According to PBE0-D3(BJ) on r²SCAN+rVV10 geometries, the reaction Zn-O + H2O → Zn-OH + H-O of one molecule with one Zn-O bond in Zn2SiO4 in non-crystalline form (one site picked for a low TS, d(Zn–O) = 1.93 Å, CN(attacked Zn) = 4 O, CN(leaving O) = 1 Si + 2 Zn, angles to the bond at O = 107°, 117°) (remark: not checked against measurements; a learned potential made the glass; other bonds change too; the search is unsure in glasses with a metal) has an energy of the unreacted molecule adjacent to the bond vs. the isolated molecule and guest-free glass of -0.99 eV.
At the rev-vdW-DF2 level, atomic H adsorbed on Si-terminated tetragonal MoSi2(112) precovered with 7.3 H per nm² (surface cell area 1.24 nm²) (remark: this method missed its lab check on clean surfaces) shows a ΔE_form, H2(g) reference of -0.28 eV and a ΔE_ads relative to the clean surface (positive = weaker adsorption) of 0.24 eV.
At the DFT-r2SCAN level, an N vacancy near the Si3N4/GaN interface, polar faces of GaN (N-face (000-1) GaN/a-Si3N4 interface 2, site 5.3 Å into the Si3N4, bonded to 3 Si, EF = E_VBM of GaN, μ from N2 molecules) (remark: one site in one model; includes a wider rearrangement of the stack; not checked against measurements) shows a ΔEf, charge state +2 of 0.80 eV.
At the r²SCAN on HSE06 geometries level, Cu on Ga's site in β-Ga2O3 [C2/m] (charge 0, spin 1, on the Ga site with 6 O at a mean 2.00 Å, about Cs symmetry, nucleus: O with 2 Ga at 1.84 to 1.94 Å and 1 Cu at 1.97 Å, 1.97 Å from the atom with the most spin, mean of 2 alike) (remark: in a test radical the isotropic part was over 25% off the all-electron value) shows a ¹⁷O Fermi contact term of -33.0 MHz and an electron–nuclear dipolar coupling constant T for ¹⁷O (A∥ = A_iso + 2T) of -15.1 MHz.